crystal & space group & system & theory & remark & root-mean-square displacement of the atoms from their lattice sites [Å] & largest principal strain against the perfect crystal at equal volume (in any cell, uncertain by up to 2 points) [%] \\
\hline
ruthenium metal & P63/mmc, hexagonal & randomly distributed Hf_Ru substitutional defects, N_defects/N_sites = 3.1/100 & PBEsol & - & 0.04 & 0.2 \\
Al1 Os1 & Pm-3m, cubic & atomic site-swapping disorder, long-range order parameter S = 0.00 (S = 1 fully ordered, S = 0 fully random), ferromagnetic starting moments & PBEsol & the lattice partly rebuilt itself on relaxing; a cell changed shape, which a film might not allow; relaxed without spin & 0.46 & 10.5 \\
iridium & Fm-3m, cubic & randomly distributed S_Ir substitutional defects, N_defects/N_sites = 12.0/100 & PBEsol & many defects may have changed form on relaxing; not fully relaxed & 0.23 & 0.5 \\
nickel monosilicide & Pnma, orthorhombic & randomly distributed Cl_Si substitutional defects, 12.0 defects per 100 lattice sites, i.e. 24% of the Si sublattice & PBEsol & a cell changed shape, which a film might not allow & 0.30 & 4.1 \\